Computed values

Crystal  Case  Theory  Remark  Result
gas-phase reaction Sn(NEt2)4 → Sn(NHEt)(NEt2)3 + C2H4  -  PBE0-D3(BJ)  -  absolute wavenumber of the transition state's imaginary normal mode 1074 cm^-1; dTS(C-H), breaking bond 1.690 Å; dTS(N-C), breaking bond 1.551 Å; dTS(N-H), forming bond 1.153 Å
gas-phase reaction Si(OMe)4 + NH3 → Si(NH2)(OMe)3 + MeOH  -  PBE0-D3(BJ)  -  absolute wavenumber of the transition state's imaginary normal mode 1087 cm^-1; dTS(N-H), breaking bond 1.257 Å; dTS(Si-O), breaking bond 1.976 Å; dTS(O-H), forming bond 1.215 Å; dTS(Si-N), forming bond 1.853 Å
the gas-phase reaction Al(CH3CH(CH2)CH3)2(CH2CHCH2) → AlH(CH3CH(CH2)CH3)(CH2CHCH2) + CH3C(CH2)CH3  -  PBE0-D3(BJ)  a bond opens before this saddle, over an unknown barrier  modulus of the imaginary harmonic frequency of the transition structure 597 cm^-1; dTS(C-H), breaking bond 1.752 Å; dTS(Al-C), breaking bond 2.112 Å; dTS(Al-H), forming bond 1.665 Å
gas-phase reaction Se(iPr)2 → SeH(iPr) + propene  -  PBE0-D3(BJ)  -  absolute wavenumber of the transition state's imaginary normal mode 555 cm^-1; dTS(C-H), breaking bond 1.277 Å; dTS(Se-C), breaking bond 2.790 Å; dTS(Se-H), forming bond 1.821 Å
the gas-phase reaction SiMe3(NHEt) → SiHMe3 + HN=CHMe  -  PBE0-D3(BJ)  -  absolute wavenumber of the transition state's imaginary normal mode 639 cm^-1; dTS(C-H), breaking bond 1.442 Å; dTS(Si-N), breaking bond 2.207 Å; dTS(Si-H), forming bond 1.627 Å
gas-phase reaction In(NEtMe)3 → InH(NEtMe)2 + MeN=CHMe  -  PBE0-D3(BJ)  -  absolute wavenumber of the transition state's imaginary normal mode 800 cm^-1; dTS(C-H), breaking bond 1.620 Å; dTS(In-N), breaking bond 2.260 Å; dTS(In-H), forming bond 1.918 Å
gas-phase reaction GaCl2(NEtMe) → GaCl2(NHMe) + C2H4  -  PBE0-D3(BJ)  -  absolute wavenumber of the transition state's imaginary normal mode 877 cm^-1; dTS(C-H), breaking bond 1.769 Å; dTS(N-C), breaking bond 1.546 Å; dTS(N-H), forming bond 1.127 Å
gas-phase reaction SiMe2(NMe2)2 + H2O → SiMe2(NMe2)(OH) + HNMe2  -  PBE0-D3(BJ)  -  absolute wavenumber of the transition state's imaginary normal mode 575 cm^-1; dTS(O-H), breaking bond 1.344 Å; dTS(Si-N), breaking bond 1.908 Å; dTS(N-H), forming bond 1.151 Å; dTS(Si-O), forming bond 2.214 Å
gas-phase reaction SeHI → Se + HI  -  PBE0-D3(BJ)  -  absolute wavenumber of the transition state's imaginary normal mode 866 cm^-1; dTS(Se-H), breaking bond 2.361 Å; dTS(Se-I), breaking bond 2.597 Å; dTS(I-H), forming bond 1.641 Å
gas-phase reaction Ru(EtCp)Me(CO)2 + NH3 → RuMe(NH2)(CO)2 + EtCpH  -  PBE0-D3(BJ)  -  absolute wavenumber of the transition state's imaginary normal mode 298 cm^-1; dTS(N-H), breaking bond 1.677 Å; dTS(Ru-C), breaking bond 3.147 Å; dTS(C-H), forming bond 1.171 Å; dTS(Ru-N), forming bond 2.081 Å
gas-phase reaction Al(CH3CH(CH2)CH3)2I → Al(CH3CH(CH2)CH3)(CH3)I + CH3CHCH2  -  PBE0-D3(BJ)  -  modulus of the imaginary harmonic frequency of the transition structure 465 cm^-1; C–C separation in the transition state of the bond undergoing scission 2.132 Å; dTS(Al-C), breaking bond 2.004 Å; dTS(Al-C), forming bond 2.119 Å
gas-phase reaction InCl2(OtBu) → InCl2(OH) + Me2C=CH2  -  PBE0-D3(BJ)  -  absolute wavenumber of the transition state's imaginary normal mode 1467 cm^-1; dTS(C-H), breaking bond 1.292 Å; dTS(O-C), breaking bond 2.085 Å; dTS(O-H), forming bond 1.329 Å
gas-phase reaction SiCl3(NHMe) → SiHCl3 + HN=CH2  -  PBE0-D3(BJ)  -  absolute wavenumber of the transition state's imaginary normal mode 753 cm^-1; dTS(C-H), breaking bond 1.888 Å; dTS(Si-N), breaking bond 1.825 Å; dTS(Si-H), forming bond 1.620 Å
the gas-phase reaction SeH(OtBu) → SeH(OH) + Me2C=CH2  -  PBE0-D3(BJ)  -  absolute wavenumber of the transition state's imaginary normal mode 1218 cm^-1; dTS(C-H), breaking bond 1.294 Å; dTS(O-C), breaking bond 2.143 Å; dTS(O-H), forming bond 1.321 Å
gas-phase reaction Si(CH3)3(OCH(CH2N(CH3)2)(CH3)) → CH3N(CH3)CH2CHCH2 + Si(CH3)3(OH)  -  PBE0-D3(BJ)  -  modulus of the imaginary harmonic frequency of the transition structure 1868 cm^-1; dTS(C-H), breaking bond 1.353 Å; dTS(C-O), breaking bond 1.972 Å; dTS(O-H), forming bond 1.287 Å
gas-phase reaction W(CH3)6 → W(CH2)(CH3)4 + CH4  -  PBE0-D3(BJ)  -  modulus of the imaginary harmonic frequency of the transition structure 1254 cm^-1; dTS(C-H), breaking bond 1.387 Å; dTS(W-C), breaking bond 2.43 Å; dTS(C-H), forming bond 1.48 Å
gas-phase reaction BiH2(CF3) → BiH + CHF3  -  PBE0-D3(BJ)  -  absolute wavenumber of the transition state's imaginary normal mode 1113 cm^-1; dTS(Bi-H), breaking bond 1.845 Å; dTS(Bi-C), breaking bond 2.633 Å; dTS(C-H), forming bond 1.463 Å
the gas-phase reaction TiF4 + H2 → TiHF3 + HF  -  PBE0-D3(BJ)  -  absolute wavenumber of the transition state's imaginary normal mode 524 cm^-1; H···H separation in the TS geometry for the bond undergoing cleavage 1.124 Å; dTS(Ti-F), breaking bond 2.088 Å; dTS(F-H), forming bond 1.074 Å; dTS(Ti-H), forming bond 1.815 Å
gas-phase reaction Cu(hfac)2 → Cu(hfac)(CF3) + CF3C(O)CHCO  hfac: hexafluoroacetylacetonate  PBE0-D3(BJ)  a bond opens before this saddle, over an unknown barrier  modulus of the imaginary harmonic frequency of the transition structure 194 cm^-1; C–C separation in the transition state of the bond undergoing scission 2.154 Å; dTS(Cu-O), breaking bond 1.907 Å; dTS(Cu-C), forming bond 2.251 Å
gas-phase reaction GaH3 + H2O → GaH2(OH) + H2  -  PBE0-D3(BJ)  -  absolute wavenumber of the transition state's imaginary normal mode 1264 cm^-1; dTS(O-H), breaking bond 1.313 Å; dTS(Ga-H), breaking bond 1.823 Å; transition-state H-H bond length (bond being formed) 0.990 Å; dTS(Ga-O), forming bond 1.967 Å
the gas-phase reaction Hf(OMe)4 + HF → HfF(OMe)3 + MeOH  -  PBE0-D3(BJ)  -  absolute wavenumber of the transition state's imaginary normal mode 176 cm^-1; dTS(F-H), breaking bond 1.071 Å; dTS(Hf-O), breaking bond 2.072 Å; dTS(O-H), forming bond 1.283 Å; dTS(Hf-F), forming bond 2.338 Å
the gas-phase reaction P(iBu)3 → PH(iBu)2 + Me2C=CH2  -  PBE0-D3(BJ)  -  absolute wavenumber of the transition state's imaginary normal mode 916 cm^-1; dTS(C-H), breaking bond 2.000 Å; dTS(P-C), breaking bond 1.801 Å; dTS(P-H), forming bond 1.434 Å
the gas-phase reaction SnH3(OMe) → SnH4 + HCHO  -  PBE0-D3(BJ)  -  absolute wavenumber of the transition state's imaginary normal mode 716 cm^-1; dTS(C-H), breaking bond 1.388 Å; dTS(Sn-O), breaking bond 2.379 Å; dTS(Sn-H), forming bond 1.889 Å
the gas-phase reaction Se(OMe)2 + NH3 → Se(NH2)(OMe) + MeOH  -  PBE0-D3(BJ)  -  absolute wavenumber of the transition state's imaginary normal mode 234 cm^-1; dTS(N-H), breaking bond 1.514 Å; dTS(Se-O), breaking bond 2.154 Å; dTS(O-H), forming bond 1.038 Å; dTS(Se-N), forming bond 2.053 Å